crystal & symmetry & system & functional & remark & formation energy [eV] \\
\hline
orthorhombic Cs2PdAuO4 & Amm2 & neutral vacant palladium site, 32-atom cell, from the pure elements & r2SCAN+SOC & doubtful: it includes the strain energy of another functional's geometry & 3.91 \\
triclinic Cs2Li2TiO4 & P-1 & neutral vacant lithium site (4-fold site), 36-atom cell, from the pure elements & r2SCAN+D3(BJ)-ATM & doubtful: it includes the strain energy of another functional's geometry & 4.65 \\